DFT (r2SCAN) predicts that BaCa2MgCd5AsP5 (Cm, monoclinic) has a r2SCAN energy gap over the average conduction-band effective mass of 8.5 eV/mₑ.